compound; symmetry; case; theory; volume [Å³ per atom]
Hf5TiS6; P-62m; +2% biaxial strain in the (0001) plane; r2SCAN+SOC; 17.2
antiperovskite Li3SeH; -; -; r²SCAN; 12.0
Ti4PdHg; P4/mmm; -; TM; 16.9
SrLaZnNbO6; P1; -; SevenNet-0 (machine-learned potential); 13.3
Be2Zn; Fd-3m; -; SCAN; 9.8
Rb2ZnGeSe4; I-42m; -2% biaxial strain parallel to (100); GGA-PBEsol; 26.6
NaTe; R3m; -; GGA-PBEsol; 31.4
MnPd2PtO6; Cmmm; -; HSE; 11.1